Computed values

Compound, Symmetry, Case, Theory, Remark, Result
C15 HfMo2, -, "neutral Mo_{Hf}, 24-atom cell, Mo-rich", DFT (LDA), doubtful: it includes the strain energy of another functional's geometry, E_f 1.5 eV
PbSnSe2, R-3m, -, DFT-r2SCAN, doubtful: it includes the strain energy of another functional's geometry, E_form -0.5 eV atom⁻¹
Ti2NO, R-3m, -, DFT-PBE, -, electronic density of states near the Fermi level (within about 0.2 eV) 0.406 states/eV per atom; average vF 5.328 10⁵ m/s
Heusler NbRu2Al, -, "Ta_{Nb}, 1 in 8", DFT-PBEsol, -, substitution energy -0.3 eV
CsI3, Pnma, "(010) face, 13.6 Å film", PBE0@PBE, -, ionization potential (IP) 6.7 eV
Cd3ZnTe2Se2, Cmm2, -, SevenNet-0 (machine-learned potential), -, S-wave velocity of the polycrystalline material 1.510 km s⁻¹; θD from elastic constants 160.6 K
Ca3SnH2, Cmcm, "neutral Sn vacancy, 24-atom cell, from the pure elements", DFT-r2SCAN, doubtful: it includes the strain energy of another functional's geometry, E_f 3.8 eV
TiNbAlC, P63mc, -, DFT-PBE, -, lowest optical-branch frequency at the BZ center (negative for an imaginary mode) 86.04 1/cm
BiSbSeTe2, P2/m, -, r2SCAN+D3(BJ), -, average layer-to-layer distance 10.20 Å
AlCl3, C2/m, -, DFT-HSE06, -, computed band gap 6.5 eV
ordered Ga0.5Al1.5O3, Cm, -, DFT-PBE, -, a 12.05 Å; lattice constant b 2.966 Å; lattice parameter c 5.731 Å
GeAsSe, -, 2D form, DFT-PBEsol, -, a 5.033 Å; lattice constant b 10.19 Å; vertical distance between the top and bottom atoms 3.407 Å
TiSn2SiO8, P3m1, -, optB88-vdW, doubtful: it includes the strain energy of another functional's geometry, energy relative to the composition-weighted average of TiSi3O8 and TiSn3O8 in their P3m1 forms 16.84 meV/atom
WMoCuAl5, P4/mmm, -, DFT-PBE, -, a 3.778 Å; lattice parameter c 8.290 Å
Sb2MnFeO6, R3, -, PET-OMat-S (machine-learned potential), not the ground state, max. Γ phonon freq. (computed cell) 604.8 1/cm
SnSiGe2O8, P2/m, -, revTPSS, doubtful: it includes the strain energy of another functional's geometry, E_form -1.9 eV atom⁻¹